Simulation summary

[harmonic transition-state theory on rev-vdW-DF2] dissociation of adsorbed PF into adsorbed F and P on Al-terminated Ni2Al3(10-11) (remark: this method missed its lab check on barriers): log10 of the forward rate constant in s⁻¹ (200 °C) = 8.6, log10 of the forward rate constant in s⁻¹ (300 °C) = 9.3, log10 of the forward rate constant in s⁻¹ (400 °C) = 9.8, log10 of the backward rate constant in s⁻¹ (300 °C, per site at unit coverages) = -10.6
[optB88-vdW//rev-vdW-DF2] *N2O → *NO + *N on CH2CHCH2*-precovered Ir(111), 2.9 CH2CHCH2* nm⁻², 1.03 nm² cell (remark: the same calculation in rev-vdW-DF2 missed its lab check on clean surfaces' barriers; the barrier may be far too high, as the path may not begin at the reactant's lowest pose): activation barrier from the adsorbed reactant = 0.84 eV, reverse activation barrier from the separately adsorbed products = 1.88 eV, energy of the transition state relative to the gas-phase reactant = -0.15 eV, energy of the transition state less that on the clean surface, both relative to the gas = 0.06 eV
[DFT (r2SCAN)] a-In–Ga–Zn–O with cation ratio In:Ga:Zn = 1:3:2, O atom (bonded to 1 In, 2 Ga and 1 Zn; to 1 In, 1 Ga and 1 Zn without the defect; 2.48 Å from the defect) at an O vacancy holding one H (charge -1; as H on metal; the missing O was bonded to 2 Ga and 1 Zn; nearest metals Ga at 1.5 Å, Ga at 1.6 Å, Zn at 2.0 Å, Ga at 3.5 Å and Zn at 3.5 Å) (remark: such values missed their lab check; a learned potential made the glass; metals trap two of the electrons, and in HSE06 such forms are almost never as stable as charge +1): quadrupole coupling C_Q of ¹⁷O = 2.17 MHz, field-gradient asymmetry η = 0.76
[ωB97M-V with measured sublimation enthalpies and rev-vdW-DF2's formation energy of the solid] the reaction 7 Al(CH3CH(CH2)CH3)3(g) + RuF5(g) → RuAl2(s) + 5 Al(CH3CH(CH2)CH3)2F(g) + 11 CH3C(CH2)CH3(g) + 11/2 H2(g) (remark: this method missed its lab check): reaction enthalpy at 298 K = -7.39 eV